First-principles data

[r2SCAN meta-GGA] amorphous InGaZnO4, Zn atom (bonded to 4 O; 2.48 Å from the defect) at interstitial H (charge +1; as a hydroxyl; nearest metals Zn at 2.4 Å, Zn at 2.5 Å, Zn at 2.5 Å, In at 2.7 Å and Ga at 2.9 Å) (remark: not checked against measurements; a learned potential made the glass; without the cell's charged background, about 0.2 eV higher per unit of positive charge; with the core hole its sign may differ): initial-state zinc 1s core-electron binding energy minus its mean value in the film without defects = -0.09 eV, change in the atom's initial-state Zn 1s binding energy on introducing the defect = 0.34 eV